DFT results

Compound  Case  Functional  Remark  Vacuum level of the positively polarized surface relative to the negatively polarized surface [eV]
polar o-phase (Pca21) HfO₂ (101) film with 8 layers of metal ions and vacuum on both sides  polarization along c, H₂O adsorbed on both sides, 4 per side per 36 Å² surface cell  LDA on r2SCAN+rVV10 geometries  not checked against measurements; it may have no barrier to the lower form; some molecules are loosely bound and turn easily; sensitive to the arrangement of H; only metastable  -1.12